Simulation summary

* MoBr2Cl (Cmc21): r2SCAN+rVV10 E$_{form}$ -0.93 eV per atom
* BaSrS$_4$ (#125): r2SCAN+rVV10 E$_{form}$ -1.66 eV per atom
* Li$_5$Mn$_3$O$_8$ (#1): r²SCAN E$_{form}$ -2.22 eV per atom
* orthorhombic KCdF$_3$ (#62): r²SCAN E$_{form}$ -2.71 eV per atom